First-principles data

With HISS+SOC, we obtain for the (100) surface of Zn2NBr [Pna21] (12.4 Å film) (remark: doubtful: it includes the strain energy of another functional's geometry) a surface energy σ of 0.71 J m⁻².
With DFT-r2SCAN, we obtain for a neutral In monovacancy (VIn) (next to 4 P) in In₄P₃As [No. 115] (32-atom host supercell) an average outward displacement of the defect's nearest neighbors of -0.132 Å and a largest displacement of a host atom of 0.151 Å.
With PET-OMat-S (machine-learned potential), we obtain for Ba₃CaZn₄Sn₄ [No. 12] (remark: doubtful: the cell and its end members may not have kept one structure) an energy of mixing ΔE_mix (reference states: BaZnSn and CaZnSn, both in space group P63/mmc) of 15.93 meV/atom.
Calculations on the (100) surface of MgTi2Ir2 [P4/mbm] (11.1 Å film) with r2SCAN+SOC yield a N(E) within ~0.2 eV of EF of 0.733 states/eV per atom.
Calculations on the (100) surface of Cs2MgSnTe4 [I-42m] (13.6 Å film) with PBEsol+D3(BJ) yield a CBM depth below vacuum of 3.83 eV.
Calculations on SnPb5S3Te2Se [Cm] with DFT-r2SCAN yield a median of the optical transition energies of 2.760 eV and an energy of mixing ΔE_mix (reference states: SnPb₅S₃Te₃ and SnPb₅S₃Se₃, both in space group Cm) of -2.886 meV/atom.
Calculations on As substituting for Te (site 1 of 4) in Cd7Se3Te4 [R3m] (1 in 12) with DFT-r2SCAN yield a ΔE_sub of 1.53 eV.
With PET-MAD-S 1.6 (machine-learned potential), we obtain for the Ba₂MgB₂S₆(100) surface [No. 12] (t_film = 14.9 Å) a surface energy σ of 0.48 J m⁻².
Calculations on a Se atom occupying an O lattice site (SeO) (next to 1 Ge and 1 Si) in GeSiN₂O [No. 7] (substituted fraction x = 1/8) with vdW-DF-cx (remark: doubtful: it includes the strain energy of another functional's geometry) yield a ΔE_sub of 4.66 eV.
With DFT-r2SCAN, we obtain for the LaPtGe₂(001) surface [No. 63] (t_film = 6.6 Å) a calculated energy gap of 0.00 eV.
With DFT-PBEsol, we obtain for Ti₂NbIn [No. 63] an E_form of -0.18 eV atom⁻¹.
With DFT-PBEsol, we obtain for the (001) surface of MnCo4Ge6 [I-42m] (8.5 Å film) a net spin moment of 0.42 Bohr magnetons per atom.
Calculations on Ca2MoO5 [I4mm] with rev-vdW-DF2 yield a median of the optical transition energies of 7.000 eV.
With DFT-PBEsol, we obtain for a neutral Mo monovacancy (VMo) in MoRu₄Al₃ [No. 123] (32-atom simulation cell, with respect to the elemental phases) an E_f of 3.89 eV.
With DFT-HSE06, we obtain for the BaSrBiAt(112̄0) surface [No. 160] (t_film = 7.5 Å) a mean nearest-neighbour distance of 3.340 Å, a geometric slab thickness excluding atomic radii of 5.216 Å and a minimum atomic pair distance r_min of 3.210 Å.
Calculations on the Sr₂Pt₂Pd₂P₃(100) surface [No. 119] (t_film = 8.3 Å) with DFT (LDA) (remark: doubtful: it includes the strain energy of another functional's geometry) yield a surface energy σ of 1.54 J m⁻².